Simulation summary

When AlAu2O2 (space group P-3m1) is calculated with r2SCAN meta-GGA, the ρ is 12.14 g cm⁻³, the energy relative to the most stable decomposition products is 64 meV atom⁻¹, the cohesive energy (E_coh) is 4.84 eV atom⁻¹ and the DOS at E_F is 0.29 per eV per atom.

We ran r²SCAN+rVV10 on Ta2BSe2 (space group R-3m) and found that its ρ is 10.13 g cm⁻³, its energy relative to the most stable decomposition products is 139 meV atom⁻¹, its cohesive energy (E_coh) is 6.46 eV atom⁻¹ and its DOS at E_F is 0.46 per eV per atom.